{"compound": "GaAs incorporating 20% InAs and 10^19.6 beryllium atoms per cm³, grown at 900 °C with anion share 0.62 under a hydrogen pressure of 10^−1 bar and subsequently heat-treated at 725 °C", "method": "VASP (PBEsol)", "log10 of the hole concentration in cm⁻³": 19.60, "base-10 logarithm of the equilibrium solubility in cm⁻³": 20.76, "supersaturation expressed as a chemical potential difference [eV]": -0.652}
{"compound": "RaPdAs", "space_group": "P213", "system": "(210) surface", "method": "DFT (r2SCAN)", "E_vac − EF [eV]": 2.89}
{"compound": "plumbous chloride", "space_group": "P4/nmm, tetragonal", "method": "HSE06+D3", "calculated electronic band gap [eV]": 4.28, "experimental value": "PbCl2 (orthorhombic, Pnma): band gap 4.86 eV (5 K, from n=1 and n=2 excitons, assumed hydrogenic, exciton series)"}
{"compound": "NaLaTiO4", "space_group": "P4/nmm, tetragonal", "method": "DFT (r2SCAN)", "average volume per atom [Å³ per atom]": 13.2}
{"compound": "CePH (10-11) surface", "space_group": "P63/mmc, hexagonal", "method": "r2SCAN+rVV10", "surface energy [J m⁻²]": 1.37}
{"compound": "EuMgF4", "space_group": "Cmc21, orthorhombic", "method": "a learned potential, on slabs that it relaxed and DFT didn't", "area-weighted surface energy of the Wulff shape (MLIP-relaxed slabs, no DFT relaxation) [J m⁻²]": 0.70, "surface area share of the dominant form in the equilibrium morphology (slabs relaxed by ML potential, not DFT) [%]": 30, "equilibrium crystal shape (ECS) flatness (slabs relaxed by ML potential, not DFT)": 1.48, "elongation of the Wulff polyhedron based on surface slabs relaxed by a machine-learned force field instead of DFT": 1.11, "Wulff shape sphericity (MLIP-relaxed slabs, no DFT relaxation)": 0.89}
{"compound": "LuPtSn (110) surface", "space_group": "F-43m, cubic", "method": "r2SCAN+rVV10", "surface energy [J m⁻²]": 1.49}
{"compound": "RhGeP", "space_group": "P21/c", "method": "DFT (r2SCAN)", "theoretical density [g/cm³]": 7.26, "ΔE vs. competing phases [meV atom⁻¹]": 54, "cohesive energy [eV atom⁻¹]": 4.74, "Fermi-level density of states [per eV per atom]": 0.21}
{"compound": "CaPd3", "space_group": "Pm-3m", "method": "BEEF-vdW", "theoretical density [g/cm³]": 8.22, "Fermi-level density of states [per eV per atom]": 0.80}
{"compound": "CuZn2TeI3", "space_group": "Pmm2, orthorhombic", "method": "HSE06+D3", "net magnetic moment μ [μB per atom]": 0.00}
{"compound": "orthorhombic ScRuSi", "method": "DFT (r2SCAN)", "net magnetic moment μ [μB per atom]": 0.00}
{"compound": "K2Zn3O4", "space_group": "C2/c, monoclinic", "method": "r2SCAN+rVV10", "net magnetic moment μ [μB per atom]": 0.00}
{"compound": "InGaTeO6", "space_group": "P312, trigonal", "method": "r2SCAN+rVV10", "theoretical density [g/cm³]": 6.65, "ΔE vs. competing phases [meV atom⁻¹]": 17, "cohesive energy [eV atom⁻¹]": 4.49}
{"compound": "590 °C-grown AlAs + 30% GaAs alloy (anion share 0.7, Be dopant at 10^19.28 atoms/cm³)", "method": "VASP (PBEsol with hybrid band edges)", "log10 of the hole concentration in cm⁻³": 18.25, "acceptor energy level [eV]": 0.0543, "supersaturation expressed as a chemical potential difference [eV]": 0.0194}
{"compound": "sphalerite (zinc monosulfide)", "method": "hybrid DFT (HSE06)", "calculated electronic band gap [eV]": 3.43, "experimental value": "band gap 3.54 eV (β, 300 K)"}
{"compound": "Li3Ba4AgP2", "space_group": "R3m, rhombohedral", "method": "DFT (r2SCAN)", "average volume per atom [Å³ per atom]": 31.8}